DFT results

1. gaseous Ru(NH2)(hfac)(CO)2⁺, doublet, cation of: amidodicarbonyl(hexafluoroacetylacetonato)ruthenium: ωB97X-D3(BJ) smallest C-Ru-N angle 93 degrees, largest C-Ru-N angle 94 degrees, smallest C-Ru-O angle 90 degrees, largest C-Ru-O angle 172 degrees, smallest N-Ru-O angle 85 degrees, largest N-Ru-O angle 170 degrees